First-principles data

| Formula | Space group | Functional | Energy above this phase of the most stable alternative polymorph from a structure search [meV atom⁻¹] |
|---|---|---|---|
| Bi3In4Na | P-3m1, #164 | a search for other structures (r²SCAN+rVV10, from learned potentials' guesses) | -22 |